Calculated properties

We ran DFT-r2SCAN on CrAu4 (space group I4/m) (T = 300 K) and found that its frequency below which heat is carried (50%) is 40 cm-1 and its frequency below which heat is carried (90%) is 86 cm-1.
When CsKSiSeS2 (space group C2/m) (T = 300 K) is calculated with r²SCAN+rVV10, the frequency below which heat is carried (50%) is 29 cm-1 and the frequency below which heat is carried (90%) is 68 cm-1.
We ran r²SCAN+rVV10 on BaSr2As4 (space group Fdd2) (T = 300 K) and found that its frequency below which heat is carried (50%) is 32 cm-1 and its frequency below which heat is carried (90%) is 79 cm-1.
We ran r²SCAN+U on Co2(AsO4)Cl (space group P2_1/m) (T = 600 K) and found that its frequency below which heat is carried (50%) is 55 cm-1 and its frequency below which heat is carried (90%) is 163 cm-1.
We ran r²SCAN+U+rVV10 on CaPbMnCl6 (space group P-31c) (at 300 K) and found that its frequency below which heat is carried (50%) is 27 cm-1 and its frequency below which heat is carried (90%) is 137 cm-1.
When xenotime YPO4 (space group I4_1/amd) (T = 300 K) is calculated with DFT-r2SCAN, the frequency below which heat is carried (50%) is 89 cm-1 and the frequency below which heat is carried (90%) is 218 cm-1.
When dolomite CaMg(CO3)2 (space group R-3) (at 600 K) is calculated with DFT-r2SCAN, the frequency below which heat is carried (50%) is 97 cm-1 and the frequency below which heat is carried (90%) is 238 cm-1.
We ran DFT-r2SCAN on SbO2F (space group C2/c) (T = 600 K) and found that its frequency below which heat is carried (50%) is 81 cm-1 and its frequency below which heat is carried (90%) is 193 cm-1.
We ran r²SCAN+U on Ba4NdMn3O12 (space group R-3m) (at 300 K) and found that its frequency below which heat is carried (50%) is 79 cm-1 and its frequency below which heat is carried (90%) is 317 cm-1.
We ran DFT-r2SCAN on Ca4IrO6 (space group R-3c) (T = 600 K) and found that its frequency below which heat is carried (50%) is 75 cm-1 and its frequency below which heat is carried (90%) is 269 cm-1.
We ran DFT-r2SCAN on La2Pt2O5 (space group P42/m) (at 600 K) and found that its frequency below which heat is carried (50%) is 55 cm-1 and its frequency below which heat is carried (90%) is 138 cm-1.
When AlAsO3 (space group R-3) (T = 600 K) is calculated with r²SCAN+rVV10, the frequency below which heat is carried (50%) is 70 cm-1 and the frequency below which heat is carried (90%) is 251 cm-1.